Simulation summary

Cd$_{5}$SSe$_{4}$ (space group I-4) / DFT (r2SCAN) / enthalpy of formation: -0.77 eV atom⁻¹
N$_{2}$TiW (space group P3m1) / PET-MAD-S 1.6 (machine-learned potential) / enthalpy of formation: -0.86 eV atom⁻¹
Li3Hg2In3S8 (space group P-4) / hybrid DFT (HSE06) / enthalpy of formation: -0.87 eV atom⁻¹
AgCaCuSi$_{2}$ (space group I-4m2) / PET-OMat-S (machine-learned potential) / enthalpy of formation: -0.31 eV atom⁻¹
HfNTi$_{2}$ (space group Cmmm) / r²SCAN+SOC / enthalpy of formation: -1.12 eV atom⁻¹
LaZr2Sn (space group Cmcm) / hybrid DFT (HSE06) (remark: doubtful: it includes the strain energy of another functional's geometry) / enthalpy of formation: -0.52 eV atom⁻¹
GaNi$_{7}$P$_{2}$ (space group I4/mmm) / MACE-MPA-0 (machine-learned potential) / enthalpy of formation: -0.45 eV atom⁻¹
C$_{4}$N$_{4}$TaZr$_{7}$ (space group Pm) / MACE-MPA-0 (machine-learned potential) / enthalpy of formation: -1.20 eV atom⁻¹
Ga$_{2}$IrVZr$_{4}$ (space group I4/mmm) / SevenNet-0 (machine-learned potential) / enthalpy of formation: -0.50 eV atom⁻¹
Ir2PdGa3 (space group P4/mmm) / PET-OMat-S (machine-learned potential) / enthalpy of formation: -0.44 eV atom⁻¹
Cd$_{4}$Se$_{2}$Te$_{3}$Zn (space group Imm2) / DFT (PBEsol) / enthalpy of formation: -0.45 eV atom⁻¹
AlGa$_{4}$PSb$_{4}$ (space group R3m) / DFT (PBEsol) / enthalpy of formation: -0.14 eV atom⁻¹